Calculated properties

- Hf3S4Te2 (C2/m), sheet, 1 layer: rVV10 formation energy from the elements -1.3 eV/atom
- Cu3Ni2Y2 (C2/m), Cu_Y^{0} center, 28-atom supercell, referenced to the pure elements: DFT (LDA) (remark: doubtful: it includes the strain energy of another functional's geometry) formation energy 2.2 eV
- tetragonal perovskite TiPbO3, Sn_Pb center, 1 of 8 replaced: DFT-PBEsol ΔE_sub 0.1 eV
- Sr4IrO6 (R-3c): DFT (r2SCAN) calculated largest spacing between adjacent energy levels near the Fermi level 2.489 eV, calculated gap between the highest occupied and lowest unoccupied levels 0.000 eV